{"formula": "Ir4Rh3", "sg": "I4/mmm", "case": "(001) surface, 13.3 Å film", "xc": "vdW-DF2", "remark": "doubtful: it includes the strain energy of another functional's geometry", "surface energy σ [J m⁻²]": 1.79}
{"formula": "TaTi5N6", "sg": "C2/m, #12", "case": "(010) face, 9.0 Å slab", "xc": "SevenNet-l3i5 (machine-learned potential)", "surface energy σ [J m⁻²]": 2.40}
{"formula": "PbO2", "sg": "Pnma, #62", "case": "(100) face, 16.3 Å slab", "xc": "HSEsol+SOC", "remark": "doubtful: it includes the strain energy of another functional's geometry", "surface energy σ [J m⁻²]": 0.64}
{"formula": "Ni2IrSb6", "sg": "P-31m, #162", "case": "(10-10) face, 11.5 Å slab", "xc": "HSE06", "remark": "doubtful: it includes the strain energy of another functional's geometry", "surface energy σ [J m⁻²]": 0.95}